Compound	Symmetry	System	experiment	Method	Remark	Result
orthorhombic SrInAlTeSe₃	Aem2, #39	-	-	DFT (r2SCAN)	-	static dielectric constant 10.1
orthorhombic GaAl₇N₈	Cmmm, #65	(001) biaxial strain, ε = -2%	-	DFT (r2SCAN)	-	longest distance from Al to its first shell of neighbours 2.020 Å; strain normal to the (001) plane 0.620 %
tetragonal ZrIn₃	I4/mmm, #139	(001) biaxial strain, ε = +1.2%	-	DFT (PBEsol)	-	volume 22.1 Å³ per atom
orthorhombic WMo₂	Cmcm, #63	-	-	DFT (PBEsol)	-	calculated band gap 0.00 eV
MgSc2Ga	P4/mmm	-	-	PET-OMat-S (machine-learned potential)	doubtful: it relaxed to a cell whose proportions differ from the given one's by over 8%	shear modulus (Hill average) 30.23 GPa; Young's modulus (Hill average) 77.96 GPa; elastic constant C11 123.6 GPa; elastic constant C12 2.44 GPa; elastic constant C13 58.55 GPa; elastic constant C33 69.19 GPa
orthorhombic Ga₂S₂BrI	Pmm2, #25	-	-	HSE06+D3(BJ)	-	volume 23.8 Å³ per atom
InScCu4	F-43m	-	-	DFT (r2SCAN)	-	lowest optical phonon at the zone centre (negative if imaginary) 108.4 cm⁻¹
monoclinic SrRu₂S₄O₂	C2, #5	-	-	AM05	-	density of states within about 0.2 eV of the Fermi level 0.508 states/eV per atom
Sc2HfInC	P4/mmm	-	-	hybrid DFT (HSE06)	-	volume 18.4 Å³ per atom
NbFe2	I4/mmm	-	-	PET-OMat-S (machine-learned potential)	-	shear modulus (Hill average) 56.73 GPa; Young's modulus (Hill average) 152.9 GPa; Poisson's ratio (Hill average) 0.348; longitudinal speed of sound in a polycrystal 5.429 km/s; transverse speed of sound in a polycrystal 2.623 km/s; elastic Debye temperature 366.5 K
rhombohedral NaRhTe₂	R3̄m, #166	-	-	DFT (PBEsol)	without LO-TO splitting	highest zone-center phonon frequency 207 cm⁻¹
tetragonal Ta₂W₂Mo	I4mm, #107	-	-	MACE-MPA-0 (machine-learned potential)	-	volume 16.7 Å³ per atom
triclinic Sc₃In₃SnGe₂Al₃	P1̄, #2	-	-	DFT (PBEsol)	-	bulk modulus 78 GPa
Ag2ZnGeTe2Se2	P1	-	-	DFT (PBEsol)	-	volume 26.8 Å³ per atom
monoclinic magnesium metastannate (MgSnO₃)	P2₁/m, #11	uniaxial [010] strain of -1.6%	MgSnO3 (phase not stated): optical gap = 3.38 eV (film, direct allowed, spray-deposited from 1:1 Mg:Sn solution, annealed at 500 C, Tauc plot)	hybrid DFT (HSE06)	-	calculated band gap 4.25 eV
trigonal GaIn₂Sb₃	P3m1, #156	-	-	DFT (PBEsol)	without LO-TO splitting	highest zone-center phonon frequency 204 cm⁻¹